Calculated properties

CH₂CHCCH₂* + O* → CH₂CHCCH* + OH* step on the (211) surface of Rh
functional: r2SCAN+rVV10//rev-vdW-DF2
remark: the same calculation in rev-vdW-DF2 missed its lab check; the slab's lower magnetic state isn't used
activation barrier from the separately adsorbed reactants: 0.94 eV

Nb₃Si₂ (space group P4/mbm), r2SCAN structure
functional: DFT-HSE06
product ρλ of resistivity and mean free path (constant mean free path, along a): 11.6 ×10⁻¹⁶ Ω m²
product ρλ of resistivity and mean free path (constant mean free path, along c): 20.4 ×10⁻¹⁶ Ω m²
product ρλ of resistivity and mean free path (constant mean free path, from the conductivity's mean over directions): 13.5 ×10⁻¹⁶ Ω m²

gas-phase dissociation BBr3(OMe2) → BBr2(OMe2) + Br
functional: ωB97M-V//ωB97X-D3(BJ)
remark: not checked against measurements
bond dissociation energy at 0 K: 4.11 eV

amorphous Si₂N₂O slab bearing NH₂ (1.7 nm⁻²), OH (3.4 nm⁻²) and NH (3.4 nm⁻²), reaction N-H* + SnCl4 → N-SnCl3* + HCl, 1.18 nm² cell, gas at 10 Pa
functional: transition-state theory on HSE06-D3(BJ)//r2SCAN+rVV10
remark: r2SCAN+rVV10 missed its lab check on sticking probabilities; a higher saddle may lie on the way; an upper limit; its edge-sharing tetrahedra may be unusually reactive; one patch of a glass that a learned potential made; the slab has a lower form
log10 of the net rate per site in s⁻¹, ignoring competing reactions (150 °C): 2.8
log10 of the net rate per site in s⁻¹, ignoring competing reactions (250 °C): 3.0
log10 of the net rate per site in s⁻¹, ignoring competing reactions (350 °C): 2.5
log10 of the net rate per site in s⁻¹, ignoring competing reactions (450 °C): 2.0

self-trapped hole center in the peroxide configuration (q = +2) in amorphous In-Ga-Zn oxide (1:3:6 cation ratio), on atoms within a few Å of an O site at the top of the valence band, originally bonded to Zn at 1.96 Å, Zn at 1.96 Å, Zn at 2.02 Å, Zn at 2.04 Å
functional: HISS
remark: a learned potential made the glass; not checked against measurements, and a related check on crystals missed; a single hole may be bound too weakly; one site in one model; a lower form of another sort isn't counted
effective correlation energy U: -1.02 eV

non-crystalline In–Ga–Zn oxide with [In]:[Ga]:[Zn] = 1:1:2, O atom (bonded to 1 In, 1 Ga and 1 Zn at 1.81 to 2.22 Å), defect-free, quenched sample 1
functional: r2SCAN with semicore states
remark: such values missed their lab check; a learned potential made the glass
quadrupole coupling C_Q of ¹⁷O: 4.50 MHz

(0001) surface of fluorinated α-Al₂O₃, 15.3 F atoms/nm², ligand transfer F* + Hacac → acac* + HF, which hands acac to a top Al atom (originally bonded to 3 O and 3 F), 1.37 nm² cell
functional: RPBE//r2SCAN+rVV10
remark: r2SCAN+rVV10 missed its lab check on barriers; a higher saddle may lie on the way; a lower path may exist; a surface atom is also pulled from its site; the product has a lower form; the saddle may be that of another motion
overall barrier (largest rise from any state to a later one, desorption included): 2.31 eV

Mn at the Σ9 (111)/(1̄1̄5)[11̄0] ATGB of fcc Cu, one solute atom per 1.00 nm²
functional: RPBE
remark: only its sign in r2SCAN was checked against measurements
Rice-Wang change in the work of separation per solute atom (negative if embrittling) (solute left where the cleavage finds it): 0.23 eV

slab model of the monoclinic Hf₀.₅Zr₀.₅O₂ (001) surface (P21/c, free-standing, 6 cation layers), Hf and Zr in alternate planes, with 1 × (O replaced by NH) on each face per 27 Å² cell
functional: HSE06 on r2SCAN+rVV10 geometries
remark: not checked against measurements; sensitive to the arrangement of H; the k-mesh can miss a band edge
ionisation energy (face with the higher vacuum level): 6.08 eV
ionisation energy (face with the lower vacuum level): 5.96 eV
electron affinity (face with the higher vacuum level): 2.15 eV
electron affinity (face with the lower vacuum level): 2.02 eV
computed band gap (counting any surface states): 3.93 eV

monoclinic hafnium oxide (space group P2₁/c), nearest-neighbor Hᵢ–Hᵢ pair, net spin 0 μB at charge +2 and 1 μB at charge +1
functional: DFT-HSE06
remark: one charge is never the lowest (negative U); the pair isn't bound at some charges
mass-weighted displacement ΔQ between the charge states (+2/+1): 2.23 amu^½ Å
largest displacement of an atom between the charge states (+2/+1): 0.19 Å

F-doped amorphous In-Ga-O (one F_O, In:Ga = 1:5), at an O site originally bonded to Ga at 1.83 Å, Ga at 1.95 Å, Ga at 1.95 Å
functional: HSE06 (relaxed in HSE06)
remark: a learned potential made the glass; not checked against measurements; one site in one model
reaction energy of filling the O vacancy (negative if favourable) (from ½F2, charge 0 when empty and +1 when filled, Fermi level at the conduction band minimum): -4.78 eV
reaction energy of filling the O vacancy (negative if favourable) (from ½F2, charge +2 when empty and +1 when filled, Fermi level at the conduction band minimum): -4.84 eV

H-passivated Si(100)-2×1 with each dimer atom bonded to one H, tricarbonyl(2,3-dimethylbutadiene)ruthenium adsorbed, 1.18 nm² cell, gas at 10 Pa
functional: transition-state theory on optB88-vdW//r2SCAN+rVV10
remark: not checked against measurements
log10 of the equilibrium fractional coverage by the intact molecule, ignoring reactions (250 °C): -7.7